When stannite Cu₂HgSiTe₄ is calculated with r²SCAN, the formation energy is -0.1 eV/atom. We ran HSE on MgZn₂S₃ (Cmc2₁) and found that its formation energy is -1.2 eV/atom. When BaYCu₁₀ (Pmmm) is calculated with r²SCAN, the formation energy is -0.1 eV/atom. When Y5ZnS4 (I4/m) is calculated with r²SCAN, the formation energy is -1.9 eV/atom. When Sn2As2Te5 (P-3m1) is calculated with r2SCAN+rVV10, the formation energy is -0.1 eV/atom. We ran r2SCAN+rVV10 on LiZnPS₄ (lithium zinc thiophosphate) (I4̄) and found that its formation energy is -0.8 eV/atom. When ordered CdTe₀.₇₅Se₀.₂₅ (Pmm2) is calculated with r²SCAN, the formation energy is -0.6 eV/atom. When rock-salt ZrB (Fm-3m) is calculated with r²SCAN, the formation energy is -0.4 eV/atom. When NaMo6Se8 (R-3) is calculated with GGA-PBEsol, the formation energy is -0.6 eV/atom. When Mg₃In₂S₆ (R3) is calculated with GGA-PBEsol, the formation energy is -1.0 eV/atom. We ran r2SCAN+rVV10 on kotulskite (PdTe) (P63/mmc) and found that its formation energy is -0.4 eV/atom. When PdTe (P63/mmc) is measured, the formation enthalpy is -9 kcal/mol (298 K). When TaCo2B3 (Pnma) is calculated with r²SCAN, the formation energy is -0.5 eV/atom. We ran HSE on Li7NbO6 (P1) and found that its formation energy is -2.2 eV/atom. When Pb₄Bi (R3̄m) is calculated with optB86b-vdW, the formation energy is 0.0 eV/atom. We ran r2SCAN+U on CaMnSnO4 (Pnma) and found that its formation energy is -2.3 eV/atom. We ran r²SCAN on Y3CoO6 (R-3) and found that its formation energy is -3.2 eV/atom. When ScHf (P3̄m1) (without spin polarization) is calculated with r²SCAN, the formation energy is 0.0 eV/atom. We ran r²SCAN on Li2SrBi2 (P4/nmm) and found that its formation energy is -0.8 eV/atom. We ran r²SCAN on Tc₂MnSi (Fm3̄m) and found that its formation energy is -0.4 eV/atom. We ran r2SCAN+rVV10 on SrHf₄N₆ (Cmcm) and found that its formation energy is -1.9 eV/atom. We ran r²SCAN on La₂ReO₅ (I4/m) and found that its formation energy is -3.1 eV/atom. When Hf₃CBi (Cmcm) is calculated with r2SCAN+rVV10, the formation energy is -0.6 eV/atom. When GaCl₂ (gallium dichloride) (Pnna) is calculated with r2SCANh, the formation energy is -1.2 eV/atom. When it is measured, the formation enthalpy is -168.2 kcal/mol for Ga2Cl4, or -1.216 eV/atom. We ran r²SCAN on YAuSi (P6₃/mmc) and found that its formation energy is -0.9 eV/atom.